First-principles data

At the ωB97M-V/SMD//B3LYP-D4 level, HF₂⁻-mediated Mo–O bond scission in the MoO₃ model cluster MoO₂(OH)-OMoO₂OH in water (3 further explicit waters, etchant at 1 mol/L, a path on which the metal first binds the new group) (remark: this method missed its lab check; includes the metal's uptake of water; the metal may hold too few waters; forms with a further bridge, which can be much lower, were left out) shows an electronic energy of the post-reaction complex with respect to the separated reactants of -74.1 kJ mol⁻¹. According to HSE06, N substituting for Si in zinc-blende Si₀.₅Ge₀.₅ in F4̄3m (an ordered alloy, charge 0, spin 1/2, about Td symmetry, nucleus: Si with 4 Ge at 2.40 to 2.42 Å, 6.2 Å from the atom with the most spin, mean of 12 alike) (remark: the isotropic part lacks core polarization) has an isotropic ²⁹Si hyperfine parameter A_iso of -12.0 MHz and an anisotropic part b of the silicon-29 hyperfine interaction (where A∥ = a + 2b) of -0.63 MHz. At the harmonic transition-state theory on RPBE//rev-vdW-DF2 level, the reaction Al(CH3)3Cl* → Al(CH3)3* + Cl* on Al/Rh-terminated RhAl(110) shows a log10 of the backward rate constant in site⁻¹ s⁻¹ at 300 °C and unit coverages of 6.3. According to a mean-field microkinetic model on RPBE//rev-vdW-DF2 (worse than guessing on published processes), IrSi growth on Si-terminated IrSi(011) (unit cell with b < a < c) by thermal ALD with IrCl(CO)₃ dosed first and Si₂H₆ second (doses: 10 Pa for 2 s then 100 Pa for 10 s, with 5 s purges) (remark: this model missed its lab check; growth from the precursor alone may be false; the model has no sink for the precursor's carbon, so any that stays limits growth; some by-products' volatility is assumed; a dose's limit may be the assumed depth at some temperatures) has a minimum temperature of the ALD window, scanned from 50 to 400 °C of 150 °C. According to PBEsol, ScNiSn in P6̄2m (r2SCAN structure) has a ρ₀λ product along a (constant mean free path approximation) of 133 ×10⁻¹⁶ Ω m², a ρλ along the c axis at constant λ of 10.1 ×10⁻¹⁶ Ω m² and a ρλ product (constant mean free path, from the direction-averaged conductivity) of 26.2 ×10⁻¹⁶ Ω m². According to PBEsol + Boltzmann transport with a constant mean free path, KGa in Pnma (r2SCAN structure, axes b < c < a) (remark: the same calculation in r2SCAN missed its lab check; the mean Hall coefficient's sign depends on the scattering that is assumed; may not be converged; so anisotropic that a polycrystal's value can lie far from the mean) has a low-field Hall coefficient R0 for H ∥ a at T = 295 K of 4.10 ×10⁻¹⁰ m³/C, a low-field ordinary Hall constant at 295 K for a field applied along the b direction (positive if hole-like) of -181 ×10⁻¹⁰ m³/C, an ordinary part of the weak-field Hall coefficient at 295 K for H//c (RH < 0 if electron-like) of 17.3 ×10⁻¹⁰ m³/C and a directional mean of the ordinary Hall coefficient for ωcτ ≪ 1 at 295 K (RH < 0 for electrons) of -53.2 ×10⁻¹⁰ m³/C. According to B3LYP-D4/C-PCM, the aqueous-phase hydrolysis of the Si-N linkage by H₃O⁺ in the Si(OH)₃-N(CH₃)₂ cluster representing SiCN (3 further explicit waters, etchant at 1 mol/L, associative path) (remark: this method missed its lab check; ωB97M-V's Si-N barriers are far below those from measured etch rates) has a free-energy increase ΔG at 25 °C between the two states identified by ωB97M-V as setting the barrier of 47.5 kJ mol⁻¹. At the r2SCAN+rVV10 level, a single molybdenum adatom supported on monolayer SnS₂ in the 1T phase (remark: may depend on the cell and k-mesh; functionals disagree on its spin) shows a nearest-neighbour distance to S at the preferred adsorption site of 2.30 angstrom, a had at the global-minimum site (zero at the clean surface's outermost atom) of 0.39 angstrom, a Bader charge q in the most favorable site of 1.09 e and an abs(ms) of the adatom from Hirshfeld partitioning, lowest-energy adsorption site of 1.98 μ_B. At the RPBE + transition-state theory with r2SCAN vibrations level, Re₂Al in I4/mmm (stoichiometric crystal) (remark: the same calculation in r2SCAN missed its lab check on diffusion in compounds; the path's top is no true saddle, so the barrier is a little low; a lower path may exist) shows a local Arrhenius slope −kB ∂ln D/∂(1/T) at 300 °C for net-transport, non-tracer D of Re along c of 5.93 eV, a log₁₀(Dc / cm² s⁻¹) for net Re transport at 100 °C (non-tracer) of -79.1, a log₁₀(Dc / cm² s⁻¹) for net Re transport at 300 °C (non-tracer) of -51.1 and a log₁₀(Dc / cm² s⁻¹) for net Re transport at 400 °C (non-tracer) of -43.4. According to PBE0-D3(BJ)//ωB97X-D3(BJ), the gas-phase reaction Ru(dmbd)(CO)2 + Si(NH2)(OSiH3)3 → RuH(NHSi(OSiH3)3)(dmbd)(CO)2 (second reactant: a molecular model of an amino group on oxide; surface modeled: silicon oxynitride; dmbd: 2,3-dimethylbutadiene) (remark: not checked against measurements) has an enthalpy change of the reaction at 298 K of 26.2 kJ mol⁻¹. At the rev-vdW-DF2 level, the cleavage of cyclo[C(CH₂CH₃)(SiCl₂)CHCHCHCH]* into (EtCp)* and SiCl₂* on the Ru/Si-terminated (110) facet of RuSi (structure type CsCl) shows a length of the breaking C-Si bond in the transition state of 2.92 angstrom, a magnitude of the TS imaginary frequency with the slab atoms held fixed of 127 cm⁻¹, a net QTAIM charge on the adsorbate in the transition state of -0.12 e and a zero-point energy correction to the forward activation energy of -0.05 eV. At the r2SCAN-D4//PBE0-D3(BJ) level, the gas-phase reaction Ti(OtBu)4 → Ti(OH)(OtBu)3 + Me2C=CH2 (remark: not checked against measurements) shows a reaction enthalpy ΔHr at T = 298 K of 78.9 kJ mol⁻¹. At the r2SCAN+rVV10 level, the reaction O-H* + TaCl5 → O-TaCl4* + HCl (first ligand exchange) on hydroxylated α-cristobalite SiO₂(101) with 4.9 single silanols per nm² (1.63 nm² cell) shows a zero-point energy correction to the activation energy from the adsorbed state of -0.03 eV, a ΔZPE of the transition state relative to the separated reactants of 0.01 eV, a zero-point correction to E_ads before reaction of 0.03 eV and a ΔZPE of reaction (separated reactants → separated products) of -0.13 eV. According to RPBE on r2SCAN geometries, Na migration by the vacancy mechanism in WC in P-6m2 (on W's site, paired with a vacancy of W) (remark: the same calculation in r2SCAN missed its lab check; may not be converged with the cell's size) has an extrinsic diffusion activation energy (fixed vacancy concentration) of 2.69 eV. According to LAK on r2SCAN geometries, an O atom (bonded to 1 In and 3 Zn at 1.97 to 2.15 Å) (the higher in coupling of 2 such) in amorphous InGaZnO₄ cooled from the melt at 270 K/ps (defect-free, quenched sample 1) (remark: such values missed their lab check; a learned potential made the glass; the sign means little, as η is near 1) has a ¹⁷O quadrupole coupling C_Q (eQV_zz/h) of -1.80 MHz. According to PBEsol, the surface step with line direction [010] on the (100) plane of Mo in Im3̄m (unreconstructed, one layer high, from the vicinal (901) surface with terraces 14.1 Å wide, for the Mo atom with 8 neighbours within 3.25 Å) has a displacement u⊥ from the bulk lattice site (normal to the vicinal plane, positive outwards) of -0.21 angstrom, an average relative bond-length change Δd/d_bulk of -3.3 % and a centroid of the occupied d-projected DOS with respect to EF of -2.08 eV. At the RPBE//rev-vdW-DF2 level, RhCl(CO)₂* → RhCl(CO)* + CO* on Rh(111) precovered with 23.8 B atoms/nm² (1.01 nm² cell) (remark: the surface itself rearranges; an adsorbed state may be short-lived; it may split as it lands; the layer has a lower arrangement that the search missed; the barrier may be too high, as the path starts above the reactants' lowest state; the layer rearranges into a lower form than its reference) shows an activation barrier relative to the adsorbed reactant of 0.45 eV. At the HISS + one-dimensional multiphonon theory with HSE06 coupling level, interstitial Cu in monoclinic HfO2 in P21/c (net spin 1 μB at charge +2 and 0 μB at charge +1) (remark: one vibration describes it poorly; the host also self-traps holes; depends on where the coupling is taken; such values missed their lab check badly, and real capture can be far faster) shows a direct multiphonon-emission cross section for valence-band hole capture at 300 K, q = +1 of 1.9e-21 cm². According to r2SCAN, an extra Na atom in amorphous La2Si2O7 (charge +1, mean over cells' lowest sites) (remark: a learned potential made the glass) has a QB(Na) of 0.88 e and a total spin moment M_tot of 0 μ_B. At the transition-state theory on rev-vdW-DF2//r2SCAN+rVV10 level, MoCl5 adsorbed on a full inhibitor layer of pivalic acid (bound by tBuCOOH → C5H9O2* + ½ H2; 3.9 per nm²) on clean (100)-oriented TiN surface (1.78 nm² cell) (remark: not checked against measurements; each molecule is taken to wait as the bound ion; the adsorbed precursor is ionized, so this holds only at about one per cell; the reference layer relaxed to a lower form; with estimated vibrations) shows an Arrhenius activation energy for molecular desorption (400 °C) of 1.08 eV, a log10 of the first-order rate constant for molecular desorption in s⁻¹ at 250 °C of 6.4, a log10 of the first-order rate constant for molecular desorption in s⁻¹ at 400 °C of 8.7 and a log10 of the first-order rate constant for molecular desorption in s⁻¹ at 550 °C of 10.2. At the PBE0-D3(BJ) level, gaseous Pd(OAc)2 shows a total dipole moment of 0.18 D, a HOMO eigenvalue of -7.47 eV, a calculated frontier orbital energy gap of 5.07 eV, a ZPVE of 272.5 kJ mol⁻¹, a standard molar entropy S°_m(298 K) of 418 J/(mol K) and a harmonic frequency of the mode with the highest IR intensity of 1542 cm⁻¹. According to scalar-relativistic MP2, an isolated pair of neutral V and I atoms (lowest electronic state found, relative to the separate atoms) (remark: not checked against measurements; less sure, as one determinant describes the pair poorly) has an E_int at R = 2.2 Å of -2.101 eV. At the r2SCAN level, the Σ57 (871)[-111] symmetric tilt grain boundary in fcc Al (remark: not checked against measurements; may depend on the cell's size) shows a separation energy per unit area with respect to the crystal's relaxed free surfaces of 1.78 J/m^2. At the transition-state theory on optB88-vdW//r2SCAN+rVV10 level, the reaction HfCp(OMe)3 → C8H13HfO3* + H* (by C-H scission; HfCp(OMe)3 = (cyclopentadienyl)trimethoxohafnium) at a full inhibitor layer of aniline (bound by aniline → C6H6N* + ½ H2; 2.0 per nm²) on W (110), bare (1.48 nm² cell, gas at 10 Pa) (remark: not checked against measurements; with estimated vibrations) shows an Arrhenius activation energy for reaction from the adsorbed state (250 °C) of 0.45 eV, a base-10 logarithm of the unimolecular rate constant from the adsorbed state in s⁻¹ at 250 °C of 2.7, a log10(k_−1/s⁻¹) for the reverse step at 250 °C of 5.8 and a log10 of the reactive sticking probability at 250 °C of -5.3.